First-principles data

dielectric-dependent PBE0 run on GaN channel with a Ge0.7Si0.3O2 dielectric (remark: a learned potential made the glass) finished: calculated insulator gap = 7.45 eV
dielectric-dependent PBE0 run on amorphous Al0.7Pr0.3O1.5 on GaN (remark: a learned potential made the glass; 4f levels left out) finished: calculated insulator gap = 6.40 eV
dielectric-dependent PBE0 run on amorphous Mg0.6Zr0.4O1.4 on GaN (remark: a learned potential made the glass) finished: calculated insulator gap = 6.02 eV
dielectric-dependent PBE0 run on amorphous Sc0.6B0.4O1.5 on 4H-SiC (remark: a learned potential made the glass) finished: calculated insulator gap = 7.00 eV
dielectric-dependent PBE0 run on amorphous Al0.9Sn0.1O1.55 on GaN (remark: a learned potential made the glass) finished: calculated insulator gap = 6.03 eV
dielectric-dependent PBE0 run on amorphous Al0.7Ta0.3O1.8 on GaN (remark: a learned potential made the glass) finished: calculated insulator gap = 6.64 eV
dielectric-dependent PBE0 run on 4H-SiC channel with a Hf0.6Ba0.4O1.6 dielectric (remark: a learned potential made the glass) finished: calculated insulator gap = 5.58 eV
dielectric-dependent PBE0 run on amorphous Al0.9Sc0.1O1.5 on 4H-SiC (remark: a learned potential made the glass) finished: calculated insulator gap = 7.00 eV
dielectric-dependent PBE0 run on 4H-SiC channel with a ScO0.91N0.39 dielectric (remark: a learned potential made the glass) finished: calculated insulator gap = 3.97 eV
dielectric-dependent PBE0 run on 4H-SiC channel with an Al0.8Mg0.2O0.85N0.37 dielectric (remark: a learned potential made the glass) finished: calculated insulator gap = 5.20 eV
dielectric-dependent PBE0 run on GaN channel with an Al0.5P0.5O1.71N0.19 dielectric (remark: a learned potential made the glass) finished: calculated insulator gap = 8.53 eV
dielectric-dependent PBE0 run on GaN channel with a Sc0.9Mg0.1O1.45 dielectric (remark: a learned potential made the glass) finished: calculated insulator gap = 5.97 eV